According to WC, BaTiV2O8 [P-3m1] has a stiffness matrix element C33 of 115.5 GPa, a stiffness matrix element C44 of 29.53 GPa, a VRH Poisson's ratio of 0.332, a polycrystalline longitudinal sound velocity of 5.818 km s⁻¹, an aggregate shear-wave velocity VS of 2.921 km s⁻¹ and a Debye temperature ΘD from the average sound velocity of 392.8 K.

According to PBEsol, Sr3Sc2O5Te [P4/mmm] has a stiffness matrix element C33 of 110.0 GPa, a stiffness matrix element C44 of 41.12 GPa, a VRH Poisson's ratio of 0.271, a polycrystalline longitudinal sound velocity of 5.530 km s⁻¹, an aggregate shear-wave velocity VS of 3.100 km s⁻¹ and a Debye temperature ΘD from the average sound velocity of 399.8 K.

According to r²SCAN, LiAg2SbSe4 [P-42m] has a stiffness matrix element C33 of 18.27 GPa, a stiffness matrix element C44 of 2.99 GPa, a VRH Poisson's ratio of 0.317, a polycrystalline longitudinal sound velocity of 2.015 km s⁻¹, an aggregate shear-wave velocity VS of 1.044 km s⁻¹ and a Debye temperature ΘD from the average sound velocity of 106.6 K.

According to HSE06, D022 trinickel aluminide has a stiffness matrix element C33 of 214.4 GPa, a stiffness matrix element C44 of 135.0 GPa, a VRH Poisson's ratio of 0.343, a polycrystalline longitudinal sound velocity of 6.087 km s⁻¹, an aggregate shear-wave velocity VS of 2.978 km s⁻¹ and a Debye temperature ΘD from the average sound velocity of 447.8 K. In the lab, Ni3Al (L1_2, Pm-3m) shows a Poisson's ratio of 0.3. In the lab, Ni3Al (Pm-3m) shows a Debye temperature of 360 K (X-ray diffraction).

At the optB88-vdW level, KB2SbO6 [R-3] shows a stiffness matrix element C33 of 62.92 GPa, a stiffness matrix element C44 of 25.69 GPa, a VRH Poisson's ratio of 0.266, a polycrystalline longitudinal sound velocity of 5.715 km s⁻¹, an aggregate shear-wave velocity VS of 3.228 km s⁻¹ and a Debye temperature ΘD from the average sound velocity of 457.1 K.

According to HSE06, V4W [I4/m] has a stiffness matrix element C33 of 356.7 GPa, a stiffness matrix element C44 of 14.82 GPa, a VRH Poisson's ratio of 0.429, a polycrystalline longitudinal sound velocity of 5.372 km s⁻¹, an aggregate shear-wave velocity VS of 1.889 km s⁻¹ and a Debye temperature ΘD from the average sound velocity of 267.9 K.

According to HSE06, BaSr3Pd [I4mm] has a stiffness matrix element C33 of 20.65 GPa, a stiffness matrix element C44 of 9.09 GPa, a VRH Poisson's ratio of 0.223, a polycrystalline longitudinal sound velocity of 2.797 km s⁻¹, an aggregate shear-wave velocity VS of 1.671 km s⁻¹ and a Debye temperature ΘD from the average sound velocity of 150.8 K.

At the rVV10 level, Zr5Se6Te4 [P-3m1] shows a stiffness matrix element C33 of 43.53 GPa, a stiffness matrix element C44 of 11.84 GPa and a VRH Poisson's ratio of 0.242.

According to PBEsol, CaHfN2O8 [P-3] has a stiffness matrix element C33 of 111.3 GPa, a stiffness matrix element C44 of 39.55 GPa, a VRH Poisson's ratio of 0.258, a polycrystalline longitudinal sound velocity of 4.809 km s⁻¹, an aggregate shear-wave velocity VS of 2.747 km s⁻¹ and a Debye temperature ΘD from the average sound velocity of 411.7 K.

At the PBEsol level, Nb2TaAu2 [I4/mmm] (on the lattice of Nb2VAu2) shows a stiffness matrix element C33 of 340.0 GPa, a stiffness matrix element C44 of 98.39 GPa, a VRH Poisson's ratio of 0.353, a polycrystalline longitudinal sound velocity of 4.845 km s⁻¹, an aggregate shear-wave velocity VS of 2.308 km s⁻¹ and a Debye temperature ΘD from the average sound velocity of 304.3 K.

At the r²SCAN level, La3Zn4Si2 [P-62m] (on the lattice of Sc3Zn4Si2) shows a stiffness matrix element C33 of 294.0 GPa, a stiffness matrix element C44 of 117.7 GPa, a VRH Poisson's ratio of 0.351, a polycrystalline longitudinal sound velocity of 5.570 km s⁻¹, an aggregate shear-wave velocity VS of 2.670 km s⁻¹ and a Debye temperature ΘD from the average sound velocity of 351.7 K.

According to r²SCAN, AgGaSe2 [P-4m2] has a stiffness matrix element C33 of 86.30 GPa, a stiffness matrix element C44 of 21.81 GPa, a VRH Poisson's ratio of 0.358, a polycrystalline longitudinal sound velocity of 3.845 km s⁻¹, an aggregate shear-wave velocity VS of 1.808 km s⁻¹ and a Debye temperature ΘD from the average sound velocity of 207.8 K. Measurements on AgGaSe2 (chalcopyrite, I-42d) find a Debye temperature of 156 K.

At the r²SCAN level, magnesium metaphosphate [P-31m] (keeping the MgAs2O6 lattice) shows a stiffness matrix element C33 of 157.2 GPa, a stiffness matrix element C44 of 48.24 GPa, a VRH Poisson's ratio of 0.164, a polycrystalline longitudinal sound velocity of 7.724 km s⁻¹, an aggregate shear-wave velocity VS of 4.896 km s⁻¹ and a Debye temperature ΘD from the average sound velocity of 745.7 K.

According to PBEsol, B2PAs [I-42d] has a stiffness matrix element C33 of 310.1 GPa, a stiffness matrix element C44 of 168.2 GPa, a VRH Poisson's ratio of 0.144, an empirically estimated Vickers hardness of 21.89 GPa, a polycrystalline longitudinal sound velocity of 9.084 km s⁻¹ and an aggregate shear-wave velocity VS of 5.859 km s⁻¹.

At the HSE12s level, Hf4Si2CN [P-3m1] shows a stiffness matrix element C33 of 340.3 GPa, a stiffness matrix element C44 of 151.8 GPa, a VRH Poisson's ratio of 0.240, a polycrystalline longitudinal sound velocity of 5.566 km s⁻¹, an aggregate shear-wave velocity VS of 3.256 km s⁻¹ and a Debye temperature ΘD from the average sound velocity of 435.0 K.

At the HSE06 level, Ti2Au2AlGa [P-4m2] shows a stiffness matrix element C33 of 184.5 GPa, a stiffness matrix element C44 of 78.58 GPa, a VRH Poisson's ratio of 0.309, a polycrystalline longitudinal sound velocity of 4.910 km s⁻¹, an aggregate shear-wave velocity VS of 2.583 km s⁻¹ and a Debye temperature ΘD from the average sound velocity of 325.5 K.

At the PBEsol level, Hf2N2Se [P63/mmc] shows a stiffness matrix element C33 of 274.5 GPa, a stiffness matrix element C44 of 86.63 GPa, a VRH Poisson's ratio of 0.302, a polycrystalline longitudinal sound velocity of 5.134 km s⁻¹, an aggregate shear-wave velocity VS of 2.736 km s⁻¹ and a Debye temperature ΘD from the average sound velocity of 372.6 K.

According to PBEsol, Hf5W2 [R-3m] (remark: doubtful: the cells may differ in a second way, such as a distortion that only some of them made, so their differences needn't come from the stated change) has a stiffness matrix element C33 of 205.3 GPa and a stiffness matrix element C44 of 32.84 GPa.

According to r²SCAN, MgSc2CSn [P4/mmm] has a stiffness matrix element C33 of 187.1 GPa, a stiffness matrix element C44 of 83.46 GPa, a VRH Poisson's ratio of 0.169, a polycrystalline longitudinal sound velocity of 6.841 km s⁻¹, an aggregate shear-wave velocity VS of 4.317 km s⁻¹ and a Debye temperature ΘD from the average sound velocity of 538.5 K.

According to PBEsol, RbK4CuAs2 [R-3m] has a stiffness matrix element C33 of 45.68 GPa, a stiffness matrix element C44 of 2.84 GPa, a VRH Poisson's ratio of 0.330, a polycrystalline longitudinal sound velocity of 3.079 km s⁻¹, an aggregate shear-wave velocity VS of 1.550 km s⁻¹ and a Debye temperature ΘD from the average sound velocity of 165.1 K.

At the PBEsol level, Cu3Se2 [R32] shows a stiffness matrix element C33 of 109.7 GPa, a stiffness matrix element C44 of 20.71 GPa, a VRH Poisson's ratio of 0.377, a polycrystalline longitudinal sound velocity of 4.027 km s⁻¹, an aggregate shear-wave velocity VS of 1.791 km s⁻¹ and a Debye temperature ΘD from the average sound velocity of 237.9 K.

At the PBEsol level, HfZr4In [P4/mmm] shows a stiffness matrix element C33 of 121.7 GPa, a stiffness matrix element C44 of 46.50 GPa, a VRH Poisson's ratio of 0.350, a polycrystalline longitudinal sound velocity of 4.176 km s⁻¹, an aggregate shear-wave velocity VS of 2.003 km s⁻¹ and a Debye temperature ΘD from the average sound velocity of 239.5 K.

According to HSE12, Ba2AuNiSb2 [P-6m2] has a stiffness matrix element C33 of 73.87 GPa, a stiffness matrix element C44 of 25.56 GPa, a VRH Poisson's ratio of 0.315, a polycrystalline longitudinal sound velocity of 3.387 km s⁻¹, an aggregate shear-wave velocity VS of 1.760 km s⁻¹ and a Debye temperature ΘD from the average sound velocity of 189.1 K.

According to PBEsol, Rb2GeBr4 [I4/mmm] (keeping the Cs2GeBr4 lattice) has a stiffness matrix element C33 of 17.39 GPa, a stiffness matrix element C44 of 4.85 GPa, a VRH Poisson's ratio of 0.254, a polycrystalline longitudinal sound velocity of 2.499 km s⁻¹, an aggregate shear-wave velocity VS of 1.435 km s⁻¹ and a Debye temperature ΘD from the average sound velocity of 141.3 K.